{"formula": "bare Mo(110) versus amorphous SiO2 with 4.1 OH per nm²", "case": "initial uptake of Mo(CO)6 after the inhibitor pivalic acid (100 Pa; a layer with a one-molecule gap in each cell wherever it stays), precursor at 10 Pa", "xc": "transition-state theory on optB88-vdW//r²SCAN+rVV10 (no better than guessing on published processes)", "remark": "r2SCAN+rVV10 missed its lab check on sticking probabilities; first steps on ideal surfaces, not a film's selectivity; one patch of a glass that a learned potential made; the slab has a lower form; this approach missed its lab check on selectivity; uptake on Mo(110) is rough; uptake on SiO2 may be too high", "orders of magnitude by which uptake on Mo(110) is faster than on SiO2 at 150 °C": 7.1, "orders of magnitude by which uptake on Mo(110) is faster than on SiO2 at 250 °C": 8.8}